Calculated properties

formula  symmetry  functional  states at the Fermi level per eV per atom of its element (Ba 5d)  states at the Fermi level per eV per atom of its element (Ca 3d)  states at the Fermi level per eV per atom of its element (Ga 4s)  states at the Fermi level per eV per atom of its element (Ga 4p)
BaCaGa4  Immm  r2SCAN  0.47  0.33  0.010  0.40